Computed values

Crystal	Case	Theory	Remark	ε_r (E ⊥ layers, between ±1 MV/cm)	Induced dipole moment per unit volume perpendicular to the layers at 1 MV/cm [μC/cm²]	Capacitive energy density with an electric field of 1 MV/cm across the layers [J/cm³]
anatase TiO2/ZrO2 (001) superlattice	1 and 1 cation planes in turn, stress-free, space group C2, the ideal anatase cell's axes a ≤ b, single domain at 0 K and fixed strain	LDA	the same calculation in r2SCAN+rVV10 missed its lab check; the cell is polar, so this may be a frozen ferroelectric's response	23.8	2.02	1.01